formula  symmetry  case  method  workfunction [eV]
Rh2Al5(0001) slab  No. 194  a half layer of Al termination above 3 Al  DFT-r2SCAN  3.8
Ti3AlC(021) slab  No. 63  Al termination above a half layer of Ti and C  DFT-r2SCAN  4.2
BaPd2Sb2  P4/nmm  (001) surface, ending in Ba over Sb  DFT-r2SCAN  1.6
YScAg2Sn2(10-10) slab  No. 156  Y (out of YSc) termination above AgSn  DFT-r2SCAN  2.7
Mg4Rh7P6(110) slab  No. 229  2 Rh termination above 2 P  DFT-r2SCAN  4.6
FeIr2(001) slab  No. 63  FeIr2 termination above FeIr2  DFT-r2SCAN  5.3
CoV2S4(20-1) slab  No. 12  S termination above VS  DFT-r2SCAN  5.2
NiHg4(110) slab  No. 229  a half layer of Hg termination above NiHg2  DFT-r2SCAN  3.8
ZrCoGa  P-62m  (11-20) surface, ending in 2 Ga over 3 Co  DFT-r2SCAN  4.3
Y3InN  Pm-3m  (111) surface, ending in N over Y3In  DFT-r2SCAN  4.2
B19 MoIr  Pmma  (101) surface, ending in Mo over Ir  DFT-r2SCAN  4.4
TiRuSi(110) slab  No. 46  Ru termination above Si  DFT-r2SCAN  4.5